{"compound": "NiGa2O4", "space_group": "Imma", "system": "(110) surface", "method": "r2SCAN+U", "surface energy γ [J m-2]": 1.61}
{"compound": "Pd3Sr2As3", "space_group": "Immm", "method": "r²SCAN", "E_form [eV per atom]": -0.95}
{"compound": "Nb2CaO6", "space_group": "Pbcn", "experimental value": "density = 4.78 g/cm³ (orthorhombic, single crystal, X-ray density, X-ray diffraction)", "method": "HSE", "computed minimum direct band gap [eV]": 5.54, "computed band gap including spin-orbit coupling [eV]": 5.46, "density [g cm⁻³]": 4.71, "E_hull (compound itself excluded from the hull) [meV per atom]": -34}
{"compound": "LuNaCl4", "space_group": "Pbcn", "method": "HSE", "net magnetization [μB/atom]": 0.00}
{"compound": "(33-1) Cd3Se2S surface", "space_group": "Cc", "method": "r2SCAN+rVV10", "surface energy γ [J m-2]": 0.51}
{"compound": "PbGeO3", "space_group": "R-3", "system": "temperature: 300, mass of: Pb, mass: 118.7", "method": "Boltzmann equation in r2SCAN+rVV10, with Pb's mass set to 118.7", "average lattice thermal conductivity at 300 K (BTE, r2SCAN) with the atomic mass of one element changed [W/(m·K)]": 14.24, "lattice thermal conductivity along the most conductive direction at 300 K (BTE, r2SCAN, atomic mass of one element changed) [W/(m·K)]": 20.27, "smallest principal component of the lattice thermal conductivity tensor at 300 K from the Boltzmann transport equation with r²SCAN and a modified mass for one element [W/(m·K)]": 2.17, "lattice thermal conductivity anisotropy κ_max/κ_min at 300 K with one element's mass changed (BTE, r2SCAN)": 9.34, "direction-averaged κL at 300 K without isotope scattering (r2SCAN phonon BTE, modified atomic mass for one element) [W/(m·K)]": 14.35, "mean relative phonon linewidth at 300 K (BTE, r2SCAN, one element's mass changed) [%]": 1.23}
{"compound": "BaBiZnF7", "space_group": "P21/c", "method": "DD-RSH-CAM with spin-orbit coupling", "computed bandgap difference (lowest direct − fundamental, DD-RSH-CAM) [eV]": 0.00}
{"compound": "CdMg5S6", "space_group": "C2/m", "system": "temperature: 300, mass of: Cd, mass: 24.3", "method": "Boltzmann equation in r2SCAN, with Cd's mass set to 24.3", "Γ_4ph/Γ_total of heat-carrying phonons at 300 K (r2SCAN, BTE, mass of one element changed) [%]": 15.2, "mean free path above which phonons carry half of the heat at 300 K (Boltzmann transport equation, r²SCAN, altered mass for one element) [nm]": 20.0, "lattice thermal conductivity along the a axis at 300 K from the Boltzmann transport equation in r2SCAN with the atomic mass of one element changed [W/(m·K)]": 8.57, "r2SCAN lattice thermal conductivity κ_lat in the b direction at 300 K from the Boltzmann transport equation with one element's mass altered [W/(m·K)]": 8.17, "lattice thermal conductivity along the c axis at 300 K (BTE, r2SCAN, one element's mass modified) [W/(m·K)]": 8.77}